{"formula": "Ba₄ZrTa₃O₁₂", "sg": "#166", "xc": "HSE06", "electronic density of states near the Fermi level (within about 0.4 eV) [states/eV per atom]": 0.153}
{"formula": "Rb4Al3In3", "sg": "Imm2", "xc": "MACE-MPA-0 (machine-learned potential)", "V/N [Å^3/atom]": 36.4}
{"formula": "CdHgSeTe", "sg": "#1", "case": "zinc substitutional on mercury (ZnHg) (site 2 of 3), 1/9 substitution", "xc": "HSE06", "computed largest energy gap near the Fermi level [eV]": 0.561, "computed energy gap between occupied and unoccupied states [eV]": 0.561}
{"formula": "SrB₂C₂(100) surface", "sg": "#127", "case": "film 8.1 angstroms in thickness", "xc": "PBEsol", "computed direct band gap [eV]": 1.444}
{"formula": "Mo₂Se₃Te", "sg": "#160", "case": "neutral molybdenum antisite on the tellurium site (MoTe), 24-site supercell", "xc": "rev-vdW-DF2", "cell spin magnetic moment [μB]": 2.001, "maximum local spin moment [μB]": 1.259}
{"formula": "RaCa₂As₂(112̄0) surface", "sg": "#164", "case": "film 12.2 angstroms in thickness", "xc": "PBEsol", "E_vac − E_CBM [eV]": 2.72}
{"formula": "ZrRuRhGa", "sg": "#216", "case": "tungsten substitutional on zirconium (WZr), 1/8 substitution", "xc": "r2SCAN", "lattice constant a [Å]": 6.249, "avg. dopant–NN distance (8 neighbors) [Å]": 2.630, "ΔV/V (per-atom volumes) [%]": -0.739}
{"formula": "calcite-type TiBO₃", "case": "manganese substitutional on titanium (MnTi), 1/8 substitution", "xc": "r2SCAN", "remark": "doubtful: the run may have ended in a false, metastable or unconverged electronic or spin state", "DOS spin polarization near EF [%]": 99.91}
{"formula": "LaHfSbO6", "sg": "P312", "case": "(11-20) surface, 5.4 Å film", "xc": "r2SCAN", "E_vac − E_CBM [eV]": 3.88}
{"formula": "La₂InGa(110) surface", "sg": "#123", "case": "film 8.0 angstroms in thickness", "xc": "PBEsol", "workfunction [eV]": 3.40}
{"formula": "MnZn₂O₃", "sg": "#9", "case": "neutral vacancy on the zinc sublattice (VZn) (site 2 of 2), 36-atom supercell, elemental reference states", "xc": "HSE06", "remark": "doubtful: it includes the strain energy of another functional's geometry", "E_f [eV]": 4.28}
{"formula": "Fe2Pt2Cu5Ni", "sg": "Pm", "xc": "PBEsol", "V/N [Å^3/atom]": 12.3}
{"formula": "brookite TiO₂(010) surface", "case": "film 13.8 angstroms in thickness", "xc": "LDA", "E_vac − E_CBM [eV]": 5.86, "expt.": "TiO2 (rutile, P42/mnm): electron affinity 3.9 eV (approximate)"}
{"formula": "MgNi₂H₃", "sg": "#64", "xc": "PBEsol", "incompressibility [GPa]": 127}
{"formula": "K2TlFeO4", "sg": "I-4", "case": "Pb substituting for Fe, 1 in 4", "xc": "r2SCAN", "remark": "not the ground state", "lattice constant a [Å]": 5.992, "lattice parameter c [Å]": 8.008, "avg. dopant–NN distance (4 neighbors) [Å]": 2.159, "ΔV/V (per-atom volumes) [%]": 4.324}
{"formula": "HfRh₆Sb", "sg": "#123", "xc": "r²SCAN-L", "electronic density of states near the Fermi level (within about 0.4 eV) [states/eV per atom]": 0.732}
{"formula": "Ca₅Sn₃H", "sg": "#69", "xc": "TASK", "electronic density of states near the Fermi level (within about 0.4 eV) [states/eV per atom]": 0.433}
{"formula": "In2Al5GaTe4S4", "sg": "Cm", "xc": "r²SCAN+D3(BJ)", "remark": "doubtful: the gap is so narrow that the bands may be inverted", "me* [mₑ]": 0.52}
{"formula": "FeCo₄Al₅(110) surface", "sg": "#123", "case": "film 4.0 angstroms in thickness", "xc": "PBEsol+DMFT", "maximum PM-phase persistent d-shell moment [μB]": 1.747, "largest instantaneous d-shell moment m_inst [μB]": 2.250}
{"formula": "In₂BP₃(100) surface", "sg": "#119", "case": "film 5.6 angstroms in thickness", "xc": "PBEsol+D3", "remark": "doubtful", "workfunction [eV]": 4.88}
{"formula": "MgSc₂Pt₂", "sg": "#127", "case": "neutral platinum interstitial (Ptᵢ), 30-atom supercell, elemental reference states", "xc": "revTPSS", "remark": "doubtful: it includes the strain energy of another functional's geometry", "E_f [eV]": 0.06}
{"formula": "BiSb₂GaTe₆", "sg": "#1", "case": "selenium substitutional on tellurium (SeTe) (site 2 of 6), 1/18 substitution", "xc": "r²SCAN+rVV10", "remark": "doubtful: the cells may differ in a second way, such as a distortion that only some of them made, so their differences needn't come from the stated change", "energy of substitution [eV]": -0.73}
{"formula": "ScPtNiSn", "sg": "#216", "case": "neutral vacancy on the tin sublattice (VSn), 32-site supercell", "xc": "HSE06", "electronic density of states near the Fermi level (within about 0.4 eV) [states/eV per atom]": 0.388}
{"formula": "YbHg(110) surface", "sg": "#221", "case": "film 10.4 angstroms in thickness", "xc": "r2SCAN", "remark": "doubtful", "electronic density of states near the Fermi level (within about 0.2 eV) [states/eV per atom]": 2.025}
{"formula": "LaAu₂ZnAl", "case": "slab cut parallel to the (100) plane, ca. 8 Å thick, outermost aluminum exchanged for germanium", "xc": "SOGGA", "electronic density of states near the Fermi level (within about 0.2 eV) [states/eV per atom]": 0.583}
{"formula": "ScAuGa", "sg": "#187", "case": "cadmium substitutional on gallium (CdGa), 1/12 substitution", "xc": "r2SCAN", "lattice constant a [Å]": 4.420, "lattice parameter c [Å]": 6.554, "avg. dopant–NN distance (10 neighbors) [Å]": 2.938, "ΔV/V (per-atom volumes) [%]": 1.016}
{"formula": "V2O3", "sg": "R-3", "case": "(11-20) surface, 9.5 Å film", "xc": "PET-OMat-S (machine-learned potential)", "surface energy γ [J m-2]": 1.29}
{"formula": "Ga₄TeSeS₂", "sg": "#8", "xc": "HLE16", "me* [mₑ]": 0.28}
{"formula": "Ca₂Ni₂Ga₃(100) surface", "sg": "#12", "case": "film 8.9 angstroms in thickness", "xc": "SG4", "computed E_gap [eV]": 0.00}
{"formula": "Sc₅Cu₄Al(101) surface", "sg": "#123", "case": "film 12.6 angstroms in thickness", "xc": "LDA", "remark": "doubtful: it includes the strain energy of another functional's geometry", "surface energy γ [J m-2]": 1.83}
{"formula": "MgScCrS₄", "sg": "#74", "case": "zirconium substitutional on scandium (ZrSc), 1/4 substitution", "xc": "HSE06", "remark": "doubtful: the run may have ended in a false, metastable or unconverged electronic or spin state", "energy of substitution [eV]": 1.48}
{"formula": "Mg7ZnSeTe7", "sg": "Pmm2", "xc": "PBEsol", "me* [mₑ]": 0.17}